According to HISS+SOC, TaNb2WS8 (Pmm2) has an electronic density of states near the Fermi level (within about 0.4 eV) of 0.340 states/eV per atom.